Computed values

Compound, Symmetry, System, Functional, Remark, Result
Ag3CuS2, I41/a, n-type carriers, HSE06 with spin–orbit coupling, -, maximum PF/τ at 300 K with a Seebeck coefficient of at least 100 μV/K in magnitude 8.7 ×10¹⁰ W/(m K² s)
ordered Mg0.5Hg0.5O, C2/c, n-type carriers, r2SCAN with spin–orbit coupling, -, thermoelectric power (TEP) at 300 K with doping of 1e+18 per cubic centimetre -427 uV/K; thermoelectric power (TEP) at 300 K with doping of 1e+19 per cubic centimetre -235 uV/K; thermoelectric power (TEP) at 300 K with doping of 1e+20 per cubic centimetre -85 uV/K; thermoelectric power (TEP) at 300 K with doping of 1e+21 per cubic centimetre -39 uV/K
Ba4AgF10, R-3m, -, PBEsol+U, without LO-TO splitting, highest Γ-point phonon frequency 431 cm^-1
CuMg(SeO4)2, P21/c, at 600 K, r2SCAN, -, 50% thermal conductivity accumulation frequency 52 cm^-1; 90% thermal conductivity accumulation frequency 202 cm^-1